Calculated properties

| formula | space group | theory | result |
|---|---|---|---|
| ScCrTeO$_6$ | P$\bar{3}$1c | r²SCAN+U shifted to the HSE06 gap | refractive index at 589 nm (across c) 2.08; refractive index at 589 nm (along c) 1.98 |
| Ca$_2$Pd$_6$SiP | Pmmn | r2SCAN | permittivity at 633 nm (ε1) 0.07; permittivity at 633 nm (ε2) 14 |
| MgZn2-type DyRe$_2$ | - | r2SCAN | colour CIELAB (L*) 82; colour CIELAB (a*) 1; colour CIELAB (b*) 5; colour CIELAB (C*) 5 |
| BaCd$_2$Ge$_2$ | I4/mmm | r2SCAN | nearest neighbours (Ge–Ge) 2.55 Å; nearest neighbours (Cd–Ge) 2.82 Å; nearest neighbours (Ba–Ge) 3.59 Å |